DFT results

An O atom (bonded to 3 In and 1 Zn; to 4 In without the defect; 3.05 Å from the defect) at an O vacancy holding one H (charge -1; as H on metal; the missing O was bonded to 4 In; nearest metals In at 2.0 Å, In at 2.4 Å, Zn at 2.6 Å, In at 2.8 Å and In at 2.8 Å) in amorphous InGaZnO_x (In/Ga/Zn molar ratio 10/1/1) was studied in DFT (r2SCAN) (remark: not checked against measurements; a learned potential made the glass; it may ionize in a larger cell; metals trap two of the electrons, and in HSE06 such forms are almost never as stable as charge +1; includes a lasting rearrangement of the glass; without the cell's charged background, about 0.2 eV higher per unit of positive charge; with the core hole its sign may differ), where its initial-state ΔBE(O 1s) vs. the O mean in the defect-free film equals -0.30 eV and its O 1s binding energy shift in the initial-state approximation, relative to the same atom without the defect equals 0.18 eV. An O atom (bonded to 2 In and 1 Ga; 3.09 Å from the defect) at interstitial H (charge +1; as a hydroxyl; nearest metals Ga at 2.7 Å, In at 2.7 Å, In at 2.8 Å, In at 2.9 Å and In at 3.0 Å) in amorphous In-Ga-Zn oxide (In:Ga:Zn = 4:1:1) was studied in DFT (r2SCAN) (remark: not checked against measurements; a learned potential made the glass; includes a lasting rearrangement of the glass; without the cell's charged background, about 0.2 eV higher per unit of positive charge; with the core hole its sign may differ), where its initial-state ΔBE(O 1s) vs. the O mean in the defect-free film equals 0.24 eV and its O 1s binding energy shift in the initial-state approximation, relative to the same atom without the defect equals -0.08 eV. Within DFT (r2SCAN), an O atom (bonded to 3 In and 1 Zn; to 2 In and 1 Zn without the defect; 3.75 Å from the defect) at an O vacancy with one H 3.1 Å away (charge -1; as H on metal; the missing O was bonded to 1 Ga and 2 Zn; the metals nearest to the vacant site are Zn at 1.6 Å, Ga at 1.6 Å, Zn at 2.2 Å, Zn at 2.6 Å and In at 3.3 Å) in amorphous InGaZnO_x (In/Ga/Zn molar ratio 2/1/1) (remark: not checked against measurements; a learned potential made the glass; the structure isn't a minimum in HSE06; it may ionize in a larger cell; metals trap two of the electrons, and in HSE06 such forms are almost never as stable as charge +1; without the cell's charged background, about 0.2 eV higher per unit of positive charge; with the core hole its sign may differ) is found to have an initial-state ΔBE(O 1s) vs. the O mean in the defect-free film of -0.19 eV and an O 1s binding energy shift in the initial-state approximation, relative to the same atom without the defect of -0.32 eV. Within DFT (r2SCAN), an O atom (bonded to 1 In and 2 Ga; 3.88 Å from the defect) at an O vacancy with one H 2.6 Å away (charge -1; as H on metal; the missing O was bonded to 3 In; the metals nearest to the vacant site are In at 1.5 Å, In at 2.0 Å, In at 2.3 Å, Ga at 3.1 Å and Zn at 3.2 Å) in amorphous InGaZnO_x (In/Ga/Zn molar ratio 2/3/1) (remark: not checked against measurements; a learned potential made the glass; metals trap two of the electrons, and in HSE06 such forms are almost never as stable as charge +1; without the cell's charged background, about 0.2 eV higher per unit of positive charge; with the core hole its sign may differ) is found to have an initial-state ΔBE(O 1s) vs. the O mean in the defect-free film of 0.11 eV and an O 1s binding energy shift in the initial-state approximation, relative to the same atom without the defect of -0.14 eV. An O atom (bonded to 4 In; 3.22 Å from the defect) at an O vacancy with one H 3.4 Å away (charge -1; as H on metal; the missing O was bonded to 3 In and 1 Zn; the metals nearest to the vacant site are Zn at 1.6 Å, In at 1.9 Å, In at 1.9 Å, In at 2.8 Å and In at 3.4 Å) in indium zinc oxide (amorphous, 1 In per 1 Zn) was studied in DFT (r2SCAN) (remark: not checked against measurements; a learned potential made the glass; it may ionize in a larger cell; metals trap two of the electrons, and in HSE06 such forms are almost never as stable as charge +1; without the cell's charged background, about 0.2 eV higher per unit of positive charge; with the core hole its sign may differ), where its initial-state ΔBE(O 1s) vs. the O mean in the defect-free film equals 0.41 eV and its O 1s binding energy shift in the initial-state approximation, relative to the same atom without the defect equals 0.03 eV. Within DFT (r2SCAN), an O atom (bonded to 3 Ga; 3.91 Å from the defect) at interstitial H (charge +1; as a hydroxyl; nearest metals Ga at 2.3 Å, Ga at 2.3 Å, Ga at 2.5 Å, Ga at 2.5 Å and Ga at 3.1 Å) in a-Ga₂O₃ (remark: not checked against measurements; a learned potential made the glass; without the cell's charged background, about 0.2 eV higher per unit of positive charge; with the core hole its sign may differ) is found to have an initial-state ΔBE(O 1s) vs. the O mean in the defect-free film of -0.09 eV and an O 1s binding energy shift in the initial-state approximation, relative to the same atom without the defect of 0.04 eV. Within DFT (r2SCAN), an O atom (bonded to 1 In and 2 Ga; to 2 In and 1 Ga without the defect; 2.70 Å from the defect) at interstitial H (charge -1; as H on metal; nearest metals In at 1.8 Å, Ga at 2.5 Å, Ga at 2.7 Å, Ga at 2.9 Å and Ga at 3.0 Å) in indium gallium oxide (amorphous, 1 In per 5 Ga) (remark: not checked against measurements; a learned potential made the glass; usually not the lowest form at this charge; without the cell's charged background, about 0.2 eV higher per unit of positive charge; with the core hole its sign may differ) is found to have an initial-state ΔBE(O 1s) vs. the O mean in the defect-free film of -0.90 eV and an O 1s binding energy shift in the initial-state approximation, relative to the same atom without the defect of -0.72 eV. An O atom (bonded to 1 Ga and 3 Zn; 2.54 Å from the defect) at an O vacancy with one H 3.8 Å away (charge -1; as H on metal; the missing O was bonded to 2 Ga and 1 Zn; the metals nearest to the vacant site are Zn at 1.7 Å, Ga at 1.8 Å, Zn at 2.1 Å, Zn at 2.4 Å and Zn at 2.8 Å) in gallium zinc oxide (amorphous, 1 Ga per 2 Zn) was studied in DFT (r2SCAN) (remark: not checked against measurements; a learned potential made the glass; metals trap two of the electrons, and in HSE06 such forms are almost never as stable as charge +1; without the cell's charged background, about 0.2 eV higher per unit of positive charge; with the core hole its sign may differ), where its initial-state ΔBE(O 1s) vs. the O mean in the defect-free film equals 0.61 eV and its O 1s binding energy shift in the initial-state approximation, relative to the same atom without the defect equals -0.07 eV. Within DFT (r2SCAN), an O atom (neighbours Ga at 1.90 Å (which has 4 O), Ga at 1.90 Å (4 O), In at 2.08 Å (6 O); 2.56 Å from the defect) at an O vacancy holding one H (charge -1; as H on metal; the missing O was bonded to 1 In and 2 Ga; nearest metals Ga at 1.8 Å, Ga at 2.0 Å, In at 2.4 Å, Ga at 2.8 Å and In at 3.1 Å) in indium gallium oxide (amorphous, 2 In per 1 Ga) (remark: not checked against measurements; a learned potential made the glass; it may ionize in a larger cell; metals trap two of the electrons, and in HSE06 such forms are almost never as stable as charge +1; without the cell's charged background, about 0.2 eV higher per unit of positive charge; with the core hole its sign may differ) is found to have an initial-state ΔBE(O 1s) vs. the O mean in the defect-free film of -0.07 eV and an O 1s binding energy shift in the initial-state approximation, relative to the same atom without the defect of -0.34 eV. An O atom (neighbours Ga at 1.88 Å (which has 4 O), Zn at 2.00 Å (4 O), In at 2.21 Å (6 O), Zn at 2.35 Å (4 O)) in amorphous InGaZnO_x (In/Ga/Zn molar ratio 1/1/4) (defect-free quenched configuration #6) was studied in DFT (r2SCAN) (remark: not checked against measurements; a learned potential made the glass), where its initial-state ΔBE(O 1s) vs. the O mean in the defect-free film equals 0.49 eV. An O atom (bonded to 4 In; 3.12 Å from the defect) at an O vacancy (charge 0; the missing O was bonded to 1 In and 2 Zn; nearest metals Zn at 1.6 Å, Zn at 1.6 Å, In at 1.8 Å, In at 3.1 Å and In at 3.6 Å) in indium zinc oxide (amorphous, 5 In per 1 Zn) was studied in DFT (r2SCAN) (remark: not checked against measurements; a learned potential made the glass; with the core hole its sign may differ), where its initial-state ΔBE(O 1s) vs. the O mean in the defect-free film equals 0.32 eV and its O 1s binding energy shift in the initial-state approximation, relative to the same atom without the defect equals 0.00 eV. An O atom (bonded to 3 In and 1 Ga; 2.65 Å from the defect) at an O vacancy with one H 2.2 Å away (charge -1; as H on metal; the missing O was bonded to 4 In; the metals nearest to the vacant site are In at 1.8 Å, In at 2.0 Å, In at 2.4 Å, In at 2.6 Å and In at 3.7 Å) in amorphous InGaZnO_x (In/Ga/Zn molar ratio 3/1/1) was studied in DFT (r2SCAN) (remark: not checked against measurements; a learned potential made the glass; it may ionize in a larger cell; metals trap two of the electrons, and in HSE06 such forms are almost never as stable as charge +1; without the cell's charged background, about 0.2 eV higher per unit of positive charge; with the core hole its sign may differ), where its initial-state ΔBE(O 1s) vs. the O mean in the defect-free film equals 0.35 eV and its O 1s binding energy shift in the initial-state approximation, relative to the same atom without the defect equals -0.28 eV. Within DFT (r2SCAN), an O atom (bonded to 4 In; 3.61 Å from the defect) at an O vacancy (charge +2; the missing O was bonded to 3 In and 1 Zn; nearest metals In at 2.3 Å, In at 2.5 Å, In at 2.6 Å, In at 2.8 Å and Zn at 2.9 Å) in amorphous In-Zn oxide (In:Zn = 2:1) (remark: not checked against measurements; a learned potential made the glass; includes a lasting rearrangement of the glass; without the cell's charged background, about 0.2 eV higher per unit of positive charge; with the core hole its sign may differ) is found to have an initial-state ΔBE(O 1s) vs. the O mean in the defect-free film of 0.29 eV and an O 1s binding energy shift in the initial-state approximation, relative to the same atom without the defect of -0.19 eV. An O atom (bonded to 3 Ga and 1 Zn; 2.66 Å from the defect) at an O vacancy holding one H (charge +1; as H on metal; the missing O was bonded to 3 Ga; nearest metals Ga at 1.6 Å, Ga at 2.7 Å, Ga at 3.2 Å, Ga at 3.4 Å and Zn at 3.4 Å) in gallium zinc oxide (amorphous, 2 Ga per 1 Zn) was studied in DFT (r2SCAN) (remark: not checked against measurements; a learned potential made the glass; without the cell's charged background, about 0.2 eV higher per unit of positive charge; with the core hole its sign may differ), where its initial-state ΔBE(O 1s) vs. the O mean in the defect-free film equals 0.23 eV and its O 1s binding energy shift in the initial-state approximation, relative to the same atom without the defect equals 0.21 eV. Within DFT (r2SCAN), an O atom (bonded to 3 Zn; 3.33 Å from the defect) at an O vacancy holding one H (charge -1; as H on metal; the missing O was bonded to 3 In and 1 Zn; nearest metals In at 2.2 Å, In at 2.2 Å, Zn at 2.3 Å, In at 2.3 Å and In at 3.1 Å) in indium zinc oxide (amorphous, 1 In per 2 Zn) (remark: not checked against measurements; a learned potential made the glass; it may ionize in a larger cell; metals trap two of the electrons, and in HSE06 such forms are almost never as stable as charge +1; without the cell's charged background, about 0.2 eV higher per unit of positive charge; with the core hole its sign may differ) is found to have an initial-state ΔBE(O 1s) vs. the O mean in the defect-free film of -0.41 eV and an O 1s binding energy shift in the initial-state approximation, relative to the same atom without the defect of 0.17 eV. An O atom (bonded to 1 In and 2 Zn; 3.25 Å from the defect) at an O vacancy (charge +2; the missing O was bonded to 3 In and 1 Zn; nearest metals In at 2.3 Å, In at 2.4 Å, In at 2.7 Å, Zn at 2.8 Å and Zn at 3.2 Å) in indium zinc oxide (amorphous, 1 In per 5 Zn) was studied in DFT (r2SCAN) (remark: not checked against measurements; a learned potential made the glass; without the cell's charged background, about 0.2 eV higher per unit of positive charge; with the core hole its sign may differ), where its initial-state ΔBE(O 1s) vs. the O mean in the defect-free film equals -0.09 eV and its O 1s binding energy shift in the initial-state approximation, relative to the same atom without the defect equals 0.11 eV.